formula & method & remark & log10 of the desorption rate constant in s⁻¹ at 200 °C & log10 of the desorption rate constant in s⁻¹ at 300 °C & log10 of the desorption rate constant in s⁻¹ at 400 °C \\
\hline
MoO2 adsorbed on Mo(110) & detailed balance with unit sticking on optB88-vdW//rev-vdW-DF2 & the same calculation in rev-vdW-DF2 missed its lab check on binding energies; some starts fell apart, so it may be short-lived & -47.6 & -36.1 & -28.0 \\